Computed values

crystal	space group	case	theory	remark	surface energy [J/m2]
antifluorite Ca2Si	-	(111) surface, t_film = 12.4 Å	r²SCAN+D3(BJ)	doubtful: it includes the strain energy of another functional's geometry	0.65
TaGe2	P6222, #180	(0001) surface, t_film = 11.2 Å	PET-OMat-S (machine-learned potential)	-	1.48
Ti2Ni2GeSi	Pmn21	(100) surface, 5.5 Å film	LDA	-	2.78
CuZnS4	P21/c, #14	(001) surface, t_film = 11.9 Å	GGA-PBEsol	doubtful: it includes the strain energy of another functional's geometry	0.46
ZnSnO3	C2/m	(001) surface, 17.7 Å film	MACE-MPA-0 (machine-learned potential)	-	0.61
Fe4Co	I4/m	(110) surface, 4.5 Å film	GGA-PBE	-	2.62
IrMoO5	Amm2	(110) surface, 6.8 Å film	GGA-PBEsol	-	1.15
rutile HfO2	P42/mnm, #136	(110) surface, t_film = 6.9 Å	GGA-PBE	-	0.75
In3AsSb2	P3m1, #156	(11-20) surface, t_film = 9.0 Å	LDA	doubtful: it includes the strain energy of another functional's geometry	0.54
ordered NbW0.5Mo0.5	Cmm2, #35	(010) surface, t_film = 6.9 Å	GGA-PBE	-	2.69
TiCo2Hg	Fm-3m, #225	(110) surface, t_film = 6.4 Å	RPBE	doubtful: it includes the strain energy of another functional's geometry	1.81
CdMnTe2	R3m, #160	(11-20) surface, t_film = 9.2 Å	SevenNet-l3i5 (machine-learned potential)	not the ground state	0.23